formula, case, functional, electric dipole moment μ(r = 1.6 Å) [D], electric dipole moment μ(r = 1.8 Å) [D], electric dipole moment μ(r = 2 Å) [D]
free pair of neutral rhenium and osmium atoms, "lowest electronic state found, positive if the Os end is positive", scalar-relativistic r2SCAN, -0.41, -0.64, -0.92